Simulation summary

| crystal | system | functional | remark | log10 of the uptake rate on Ru(0001) over that on methylated SiO2 (150 °C) | log10 of the uptake rate on Ru(0001) over that on methylated SiO2 (250 °C) | log10 of the uptake rate on Ru(0001) over that on methylated SiO2 (350 °C) |
|---|---|---|---|---|---|---|
| bare Ru(0001) versus amorphous SiO2 with 4.1 Si-CH3 per nm² | initial uptake of tricarbonyl(trimethylenemethane)ruthenium after the inhibitor (dimethylamino)trimethylsilane (100 Pa; a layer with a one-molecule gap in each cell wherever it stays), precursor pressure of 10 Pa | transition-state theory on r2SCAN+rVV10 (no better than guessing on published processes) | this method missed its lab check on sticking probabilities; first steps on ideal surfaces, not a film's selectivity; one patch of a glass that a learned potential made; the slab may have a lower form; this approach missed its lab check on selectivity; uptake on Ru(0001) may be too high; uptake on methylated SiO2 may be too low | 19.5 | 16.2 | 13.9 |